Calculated properties

Formula & Symmetry & Case & Method & Remark & Result \\
\hline
quartz (SiO$_2$) & P3$_2$21 & O interstitial next to a P-on-Si substitution, charge 0, spin 1/2, about C2 symmetry, nucleus: Si with 4 O at 1.61 to 1.62 Å, 3.2 Å from the atom with the most spin, mean of 2 alike & DD-PBE0 on HSE06 geometries & - & local spin population from Voronoi analysis -0.001 electrons \\
Si & - & F interstitial next to a Zn substitutional, charge +1, spin 1, about Cs symmetry, nucleus: Si with 3 Si at 2.32 to 2.34 Å and 1 Zn at 2.44 Å, with the most spin & HSE06 & the ground state is unsure; not fully relaxed; sensitive to the k-mesh & local spin population from Voronoi analysis 0.264 electrons; s-orbital spin population in the atom's PAW sphere 0.007 electrons; p-orbital spin population in the atom's PAW sphere 0.110 electrons; integrated d spin density inside the atomic PAW sphere 0.004 electrons \\
beta-Si$_3$N$_4$ & P6$_3$/m & Si vacancy defect next to a N vacancy defect, charge 0, spin 1/2, on the N site with 3 Si at a mean 1.73 Å, about Cs symmetry, nucleus: Si with 4 N at 1.71 to 1.75 Å, 1.71 Å from the atom with the most spin, mean of 2 alike & DD-PBE0 on HSE06 geometries & - & local spin population from Voronoi analysis 0.004 electrons \\
4H-SiC & P6$_3$mc & C interstitial next to a B-on-C substitution, 4H polytype, charge 0, spin 1/2, on the quasi-cubic site of C, about Cs symmetry, nucleus: Si with 3 C at 1.86 to 1.88 Å and 1 B at 1.90 Å, 2.56 Å from the atom with the most spin & HSE06 & this charge is never the stable one & local spin population from Voronoi analysis 0.069 electrons; s-orbital spin population in the atom's PAW sphere 0.016 electrons; p-orbital spin population in the atom's PAW sphere 0.037 electrons; integrated d spin density inside the atomic PAW sphere 0.006 electrons \\